Simulation summary

At the rSCAN level, Mg3Y3PtCu2 (space group P-62m) (remark: doubtful: it includes the strain energy of another functional's geometry) shows a formation energy of -0.46 eV/atom.